Simulation summary

Q: What does r2SCAN+rVV10 give for the reaction CoCp(CO)2 → Co(C5H5)(CO)* + CO (CoCp(CO)2 = dicarbonyl(cyclopentadienyl)cobalt) at a full inhibitor layer of bis(dimethylamino)dimethylsilane (bound by SiMe2(NMe2)2 + H* → SiC4H12N* + C2H7N; 2.1 per nm²), less one molecule per cell, on amorphous SiO2 with 4.1×10¹⁴ OH/cm² (1.45 nm² surface unit cell) (remark: one patch of a glass that a learned potential made; the reference layer relaxed to a lower form; the slab has a lower form)?
A: The TS bond length of the reacting Co–O pair is 2.11 Å and the TS bond length of the reacting Co–C pair is 2.68 Å.